First-principles data

HSE06 hybrid DFT run on wurtzite ZnO (P63mc), N on O's site next to interstitial H, charge +1, spin 1/2, about Cs symmetry, nucleus: Zn with 3 O at 1.89 to 1.91 Å, 1 H at 2.17 Å and 1 N at 2.30 Å, 2.3 Å from the atom with the most spin finished: ⁶⁷Zn electric quadrupole coupling e²qQ/h = 55.4 MHz, EFG asymmetry parameter η = 0.05, integrated spin magnetization in the atom's Voronoi volume = 0.037 electrons, Ns↑ − Ns↓ in the atom's PAW sphere = -0.008 electrons, site-projected net spin of p character (PAW sphere) = 0.012 electrons, d-orbital spin population in the atom's PAW sphere = 0.029 electrons
PBEsol on HSE06 geometries run on monoclinic InGaZnO4 (indium gallium zinc oxide) (P2/m, no. 10), N(O)-Si(Ga) associate, Ga and Zn ordered in rows, charge +1, spin 1/2, on the O site with 2 Ga and 2 Zn at a mean 2.03 Å, about C1 symmetry, nucleus: Zn with 3 O at 1.97 to 2.00 Å and 1 N at 2.04 Å, 2.04 Å from the atom with the most spin finished: ⁶⁷Zn electric quadrupole coupling e²qQ/h = -7.78 MHz, integrated spin magnetization in the atom's Voronoi volume = 0.010 electrons